DFT results

(11-20) MgPbSSe surface in P-6m2, d_slab = 9.9 Å / SevenNet-0 (machine-learned potential) / specific surface energy: 0.31 J/m^2
AgCa2In, (100)-oriented slab, roughly 10 Å in thickness, a {110} face of the cubic parent, outermost calcium substituted with lanthanum / vdW-DF2 (remark: doubtful) / electronic DOS in a window of about ±0.2 eV centered on the Fermi energy: 0.779 states/eV per atom
ordered CuS0.5Te0.5 in I-42d / r2SCAN / computed bandgap energy: 0.00 eV
CrZn4 in I4/m / r2SCAN / electronic DOS in a window of about ±0.2 eV centered on the Fermi energy: 0.276 states/eV per atom / spin polarisation near the Fermi level: -14.06 % / maximum site-projected spin moment: 3.716 μ_B
B2Rh2Sr in Fddd / r²SCAN+D3(BJ)-ATM / electronic DOS in a window of about ±0.4 eV centered on the Fermi energy: 0.219 states/eV per atom
AgHg2S4Tl in I-42m, Al-on-Hg substitution, 1/8 substitution / r2SCAN / substitution energy: -2.12 eV
(010) Al4AuPdY2 surface in Amm2, d_slab = 6.5 Å / r²SCAN+rVV10 / computed bandgap energy: 0.00 eV
SSb3Se2 in P1 / HSE06+D3(BJ) (remark: doubtful: it includes the strain energy of another functional's geometry) / mixing energy relative to SbSe and SbS in the Imm2 structure: 4.084 meV atom⁻¹